Crystal, Space group, Method, Result, experiment
scheelite-type YVO4, -, PBEsol, elastic constant C44 58.40 GPa; highest Γ-point phonon frequency of the simulation cell 833.8 cm⁻¹; VRH Poisson's ratio 0.326; v_L (polycrystal) 6.968 km s⁻¹; transverse sound velocity v_t of the polycrystalline aggregate 3.542 km s⁻¹; Debye temperature from elastic constants 521.6 K, "YVO4 (I41/amd): Poisson's ratio = 0.33 (single crystal, Nd-doped)"
Zr2AgAl, #123, PET-MAD-S 1.6 (machine-learned potential), elastic constant C44 70.99 GPa; VRH Poisson's ratio 0.319; v_L (polycrystal) 4.832 km s⁻¹; transverse sound velocity v_t of the polycrystalline aggregate 2.490 km s⁻¹; Debye temperature from elastic constants 308.9 K, -
AgAlSiO4, #82, MACE-MPA-0 (machine-learned potential), elastic constant C44 36.15 GPa; VRH Poisson's ratio 0.301; v_L (polycrystal) 5.367 km s⁻¹; transverse sound velocity v_t of the polycrystalline aggregate 2.861 km s⁻¹; Debye temperature from elastic constants 393.1 K, -
ScZnNiIn, F-43m, optPBE-vdW, elastic constant C44 57.32 GPa; VRH Poisson's ratio 0.338; v_L (polycrystal) 4.443 km s⁻¹; transverse sound velocity v_t of the polycrystalline aggregate 2.196 km s⁻¹; Debye temperature from elastic constants 286.3 K, -
MgZn2SeTe2, #156, PET-OMat-S+D3(BJ) (machine-learned potential), elastic constant C44 14.92 GPa; VRH Poisson's ratio 0.328; v_L (polycrystal) 3.785 km s⁻¹; transverse sound velocity v_t of the polycrystalline aggregate 1.916 km s⁻¹; Debye temperature from elastic constants 211.3 K, -
Ba5Sb2OSe, #123, MACE-MPA-0 (machine-learned potential), elastic constant C44 15.19 GPa; VRH Poisson's ratio 0.257; v_L (polycrystal) 3.392 km s⁻¹; transverse sound velocity v_t of the polycrystalline aggregate 1.939 km s⁻¹; Debye temperature from elastic constants 190.7 K, -
Ca2Ag6AlGa3, #187, PET-OMat-S (machine-learned potential), elastic constant C44 27.06 GPa; VRH Poisson's ratio 0.312; v_L (polycrystal) 4.039 km s⁻¹; transverse sound velocity v_t of the polycrystalline aggregate 2.110 km s⁻¹; Debye temperature from elastic constants 257.0 K, -
MoSi2C3, I-4m2, PET-OMAD-S (machine-learned potential), elastic constant C44 72.62 GPa; VRH Poisson's ratio 0.344; v_L (polycrystal) 8.146 km s⁻¹; transverse sound velocity v_t of the polycrystalline aggregate 3.977 km s⁻¹; Debye temperature from elastic constants 595.9 K, -
NaNbSe2, P63/mmc, PET-OMAD-S (machine-learned potential), elastic constant C44 36.31 GPa; VRH Poisson's ratio 0.249; v_L (polycrystal) 4.521 km s⁻¹; transverse sound velocity v_t of the polycrystalline aggregate 2.613 km s⁻¹; Debye temperature from elastic constants 318.1 K, -
YAgOSe, #129, MACE-MPA-0 (machine-learned potential), elastic constant C44 11.21 GPa; VRH Poisson's ratio 0.332; v_L (polycrystal) 3.833 km s⁻¹; transverse sound velocity v_t of the polycrystalline aggregate 1.922 km s⁻¹; Debye temperature from elastic constants 241.0 K, -
Zr4GaC2P, #187, PET-OMAD-S (machine-learned potential), elastic constant C44 109.5 GPa; VRH Poisson's ratio 0.231; v_L (polycrystal) 6.424 km s⁻¹; transverse sound velocity v_t of the polycrystalline aggregate 3.802 km s⁻¹; Debye temperature from elastic constants 498.2 K, -
ZnAlPS, #160, PET-MAD-S 1.6 (machine-learned potential), elastic constant C44 37.24 GPa; VRH Poisson's ratio 0.269; v_L (polycrystal) 6.403 km s⁻¹; transverse sound velocity v_t of the polycrystalline aggregate 3.602 km s⁻¹; Debye temperature from elastic constants 439.4 K, -
ZrSi4C5, #156, SevenNet-0 (machine-learned potential), elastic constant C44 37.57 GPa; VRH Poisson's ratio 0.337; v_L (polycrystal) 8.881 km s⁻¹; transverse sound velocity v_t of the polycrystalline aggregate 4.404 km s⁻¹; Debye temperature from elastic constants 650.7 K, -
CaGa3, #221, HSEsol, elastic constant C44 44.64 GPa; VRH Poisson's ratio 0.198; v_L (polycrystal) 4.434 km s⁻¹; transverse sound velocity v_t of the polycrystalline aggregate 2.722 km s⁻¹; Debye temperature from elastic constants 333.8 K, -
Cu8Al, #139, PET-OMat-S (machine-learned potential), elastic constant C44 76.88 GPa; VRH Poisson's ratio 0.339; v_L (polycrystal) 4.980 km s⁻¹; transverse sound velocity v_t of the polycrystalline aggregate 2.458 km s⁻¹; Debye temperature from elastic constants 358.2 K, -
MgPb2Fe2S5, #160, PET-OMat-S (machine-learned potential), elastic constant C44 40.48 GPa; VRH Poisson's ratio 0.299; v_L (polycrystal) 4.109 km s⁻¹; transverse sound velocity v_t of the polycrystalline aggregate 2.201 km s⁻¹; Debye temperature from elastic constants 269.5 K, -
Hf2PtS4Se2, #156, MACE-MPA-0+D3(BJ) (machine-learned potential), elastic constant C44 12.51 GPa; VRH Poisson's ratio 0.233, -
BaTaNO2, #99, SevenNet-l3i5 (machine-learned potential), elastic constant C44 94.56 GPa; VRH Poisson's ratio 0.236; v_L (polycrystal) 5.255 km s⁻¹; transverse sound velocity v_t of the polycrystalline aggregate 3.089 km s⁻¹; Debye temperature from elastic constants 418.4 K, -
Hf3NbCN3, #123, MACE-MPA-0 (machine-learned potential), elastic constant C44 114.2 GPa; VRH Poisson's ratio 0.286; v_L (polycrystal) 6.299 km s⁻¹; transverse sound velocity v_t of the polycrystalline aggregate 3.450 km s⁻¹; Debye temperature from elastic constants 505.6 K, -
MgIrRhAl, #216, rev-vdW-DF2, elastic constant C44 106.9 GPa; VRH Poisson's ratio 0.264; v_L (polycrystal) 5.551 km s⁻¹; transverse sound velocity v_t of the polycrystalline aggregate 3.145 km s⁻¹; Debye temperature from elastic constants 432.1 K, -
YCd2AsO6, #146, SevenNet-l3i5+D3(BJ) (machine-learned potential), elastic constant C44 71.23 GPa; VRH Poisson's ratio 0.317; v_L (polycrystal) 6.097 km s⁻¹; transverse sound velocity v_t of the polycrystalline aggregate 3.159 km s⁻¹; Debye temperature from elastic constants 454.1 K, -
YVB4, #191, PET-OMAD-S (machine-learned potential), elastic constant C44 197.4 GPa; VRH Poisson's ratio 0.145; v_L (polycrystal) 9.265 km s⁻¹; transverse sound velocity v_t of the polycrystalline aggregate 5.971 km s⁻¹; Debye temperature from elastic constants 921.4 K, -
TiFe2Pb, #225, LDA, elastic constant C44 96.15 GPa; VRH Poisson's ratio 0.303; v_L (polycrystal) 5.415 km s⁻¹; transverse sound velocity v_t of the polycrystalline aggregate 2.880 km s⁻¹; Debye temperature from elastic constants 402.8 K, -
BaSrAg2Sb2, #164, PBEsol, elastic constant C44 27.80 GPa; VRH Poisson's ratio 0.237; v_L (polycrystal) 3.631 km s⁻¹; transverse sound velocity v_t of the polycrystalline aggregate 2.131 km s⁻¹; Debye temperature from elastic constants 229.4 K, -
Cs2CdSnBr6, Fm-3m, PBEsol, elastic constant C44 7.22 GPa; VRH Poisson's ratio 0.322; v_L (polycrystal) 2.971 km s⁻¹; transverse sound velocity v_t of the polycrystalline aggregate 1.524 km s⁻¹; Debye temperature from elastic constants 154.5 K, -
BaPt2Ga2, #139, SevenNet-0 (machine-learned potential), elastic constant C44 25.40 GPa; VRH Poisson's ratio 0.405; v_L (polycrystal) 3.325 km s⁻¹; transverse sound velocity v_t of the polycrystalline aggregate 1.327 km s⁻¹; Debye temperature from elastic constants 160.8 K, -
SrGaSb, #156, PBEsol, elastic constant C44 31.53 GPa; VRH Poisson's ratio 0.286; v_L (polycrystal) 3.534 km s⁻¹; transverse sound velocity v_t of the polycrystalline aggregate 1.934 km s⁻¹; Debye temperature from elastic constants 210.1 K, -
Cd2SnGeP4, #82, PET-MAD-S 1.6 (machine-learned potential), elastic constant C44 42.09 GPa; VRH Poisson's ratio 0.297; v_L (polycrystal) 4.784 km s⁻¹; transverse sound velocity v_t of the polycrystalline aggregate 2.571 km s⁻¹; Debye temperature from elastic constants 296.4 K, -
AlSc3GaN5, #160, PET-OMat-S (machine-learned potential), elastic constant C44 108.8 GPa; VRH Poisson's ratio 0.239; v_L (polycrystal) 8.757 km s⁻¹; transverse sound velocity v_t of the polycrystalline aggregate 5.126 km s⁻¹; Debye temperature from elastic constants 771.1 K, -
RhSc2AlS6, #148, PET-OMat-S (machine-learned potential), elastic constant C44 37.37 GPa; highest Γ-point phonon frequency of the simulation cell 335.7 cm⁻¹; energy relative to the composition-weighted average of RhAl3S6 and RhSc3S6 in their R-3 forms 32.38 meV atom⁻¹; VRH Poisson's ratio 0.301; v_L (polycrystal) 5.567 km s⁻¹; transverse sound velocity v_t of the polycrystalline aggregate 2.969 km s⁻¹, -
CsCa4P2As, P4/mmm, HSE06, elastic constant C44 -3.17 GPa, -
ZnSiS3, #148, SevenNet-l3i5 (machine-learned potential), elastic constant C44 1.62 GPa; VRH Poisson's ratio 0.301, -